La2CoN3 [Immm] was studied in DFT-r2SCAN, where its formation energy equals -1.06 eV per atom.